Simulation summary

scalar-relativistic LDA predicts that the isolated neutral Tc–Ag diatomic system (lowest electronic state found, relative to the separated-atom limit) (remark: not checked against measurements) has an interaction energy (2.4 Å apart) of -2.083 eV.

scalar-relativistic PBE0 gives an isolated pair of neutral Co and Ag atoms (lowest electronic state found, relative to the separate atoms) (remark: not checked against measurements) an interaction energy (2.2 Å apart) of -1.022 eV.

scalar-relativistic PBE0 gives an isolated pair of neutral H and Xe atoms (lowest electronic state found, relative to the separate atoms) (remark: not checked against measurements) an interaction energy (0.25 Å apart) of 720.6 eV, an interaction energy (0.3 Å apart) of 486.4 eV, an interaction energy (0.35 Å apart) of 339.3 eV, an interaction energy (0.4 Å apart) of 244.8 eV, an interaction energy (0.45 Å apart) of 182.3 eV and an interaction energy (0.5 Å apart) of 139.5 eV.

scalar-relativistic ωB97M-V predicts that the isolated neutral Ne–La diatomic system (lowest electronic state found, relative to the separated-atom limit) (remark: not checked against measurements) has an interaction energy (0.5 Å apart) of 1050.7 eV, an interaction energy (0.6 Å apart) of 615.8 eV, an interaction energy (0.7 Å apart) of 375.3 eV, an interaction energy (0.8 Å apart) of 227.1 eV, an interaction energy (0.9 Å apart) of 139.1 eV and an interaction energy (1 Å apart) of 87.85 eV.

scalar-relativistic MP2 gives the isolated neutral Ga–Pt diatomic system (lowest electronic state found, relative to the separated-atom limit) (remark: not checked against measurements) an interaction energy (0.9 Å apart) of 298.3 eV.

scalar-relativistic ωB97M-V gives an isolated pair of neutral Al and Ir atoms (lowest electronic state found, relative to the separate atoms) (remark: not checked against measurements; lacks spin-orbit coupling, which matters here) an interaction energy (0.9 Å apart) of 180.1 eV, an interaction energy (1 Å apart) of 112.5 eV, an interaction energy (1.1 Å apart) of 70.46 eV, an interaction energy (1.2 Å apart) of 43.82 eV, an interaction energy (1.3 Å apart) of 26.84 eV and an interaction energy (1.4 Å apart) of 15.94 eV.

scalar-relativistic PBE0 predicts that an isolated pair of neutral Cs and Pb atoms (lowest electronic state found, relative to the separate atoms) (remark: not checked against measurements) has an interaction energy (0.9 Å apart) of 615.4 eV, an interaction energy (1 Å apart) of 393.6 eV and an interaction energy (1.1 Å apart) of 256.6 eV.

scalar-relativistic LDA gives the isolated neutral Na–Si diatomic system (lowest electronic state found, relative to the separated-atom limit) (remark: not checked against measurements) an interaction energy (1.4 Å apart) of 8.907 eV, an interaction energy (1.5 Å apart) of 6.325 eV, an interaction energy (1.6 Å apart) of 4.324 eV, an interaction energy (1.8 Å apart) of 1.513 eV, an interaction energy (2 Å apart) of -0.157 eV and an interaction energy (2.2 Å apart) of -1.060 eV.